Within r²SCAN, orthorhombic TiC in Immm (keeping the TiB lattice) is found to have a mean density of states in a window of roughly ±0.4 eV centred on E_F of 0.144 states/eV per atom. Within GGA-PBE, tetragonal Sn2RbTlI6 in P4/mmm (keeping the CsRbSn2I6 lattice) is found to have a mean NN distance of 3.392 Å and an average Tl-site bond length (12 nearest neighbors) of 4.390 Å. Within PET-OMat-S (machine-learned potential), orthorhombic NbHf3O8 in Amm2 is found to have an incompressibility of 170 GPa. Be2Zn3S4Se in R3m was studied in GGA-PBEsol, where its elastic Debye temperature θ_D equals 402.8 K. Within GGA-PBEsol, trigonal Al2GaPAs2 in P3m1 is found to have a calculated VBM–CBM gap of 1.16 eV. Within PET-MAD-S 1.6 (machine-learned potential), Au2CuIn in P3m1 is found to have a heat of formation of 0.06 eV/atom. Within GGA-PBEsol, Sr4MoFe3O12 in P4/mmm (+1.5% uniaxial strain along [100]) is found to have a mean density of states in a window of roughly ±0.4 eV centred on E_F of 0.297 states/eV per atom, a spin polarization near the Fermi level of -35.86 %, a maximum local spin moment of 3.185 Bohr magnetons and a uniaxial stress (+ tensile, − compressive) of 3.264 GPa. Within GGA-PBE, rhombohedral NbLi2SbO6 in R-3 (remark: without LO-TO splitting) is found to have a highest-frequency Γ mode without LO–TO splitting of 804 cm^-1.